Computed values

According to r2SCAN, KCaScF6 [#174] has an average volume per atom of 12.2 Å^3/atom.
According to r2SCAN+SOC, Ti4AuSnC2 [#187] has an average volume per atom of 14.3 Å^3/atom.
At the HSE06 level, Sc2HfCu [#123] (+1% uniaxial strain parallel to [001]) shows an average volume per atom of 20.6 Å^3/atom.
At the PBEsol level, LaSeO3F [#2] (-3% uniaxial strain parallel to [001]) shows an average volume per atom of 18.4 Å^3/atom.
According to PBEsol, KNaTl2Br4 [#10] has an average volume per atom of 33.1 Å^3/atom.
According to PBEsol, CsRbMg2Sb2 [#99] has an average volume per atom of 34.4 Å^3/atom.
According to rev-vdW-DF2, SrCu [#166] has an average volume per atom of 30.5 Å^3/atom.
According to PET-OMAD-S (machine-learned potential), CsCuC2 [#131] (-0.75% uniaxial strain parallel to [110]) has an average volume per atom of 27.2 Å^3/atom.